Computed values

calcium zinc germanide (Ca3Zn2Ge4) (space group C2/m) by vdW-DF3-opt1 (remark: doubtful: it includes the strain energy of another functional's geometry) => formation enthalpy -0.55 eV per atom
CuRh2O4 (space group Fd-3m), S substituting for O, 1 in 16 by r2SCAN (remark: doubtful: the cells may differ in a second way, such as a distortion that only some of them made, so their differences needn't come from the stated change) => ΔE_sub 1.06 eV
Ti4CO5(100) surface (space group C2/m), film 12.2 angstroms in thickness by PBEsol => E_vac − E_F 3.46 eV
copper bismuth sulfide (Cu3BiS4) (space group Pmn21), Mo-for-Bi substitution, substitution level 1/4 by r2SCAN => ΔE_sub -1.11 eV
Ca-La-Zn compound CaLaZn (space group I4mm), (100) face, film 7.2 angstroms in thickness by PBEsol => surface energy 0.90 J m-2
Ru-Pd compound RuPd7 (space group Fm-3m), Mo-for-Ru substitution, substitution level 1/4 by r2SCAN (remark: doubtful) => D(E) averaged from about 0.4 eV below to about 0.4 eV above E_F 1.494 states/eV per atom
Hf-Ru-Al compound Hf2RuAl3 (space group P63/mmc) by PBEsol => c33 287.5 GPa, c44 110.1 GPa, polycrystalline Poisson's ratio ν (Hill average) 0.248, longitudinal wave speed c_L in a polycrystal 5.554 km s⁻¹, transverse wave speed c_T in a polycrystalline solid 3.217 km s⁻¹, Debye temperature derived from elastic moduli 417.3 K
Ru-Co-Cu-Al compound RuCoCu2Al6 (space group P3m1), neutral Cu vacancy defect (next to 8 Al and 3 Co), vs. pure elements, 30 atoms/cell by LDA (remark: doubtful: it includes the strain energy of another functional's geometry) => formation enthalpy 1.42 eV